Simulation summary

- Mg13ZnSe14 (P3m1), gap: G0W0, wavelength: 589, thickness: 500: r2SCAN with independent particles and G0W0's gap spread in the absorption edge across light polarizations 0.56 eV, linear absorption coefficient at a wavelength of 589 nm 0.00 per μm, theoretical maximum solar cell efficiency for a film 500 nm thick 6.0 %, ion-clamped dielectric constant within the independent-particle approximation (IPA) 5.48